DFT results

tetragonal intermetallic Mn2PdZn (P4/mmm), +1% (001) biaxial strain
functional: vdW-DF-C09
computed E_gap: 0.00 eV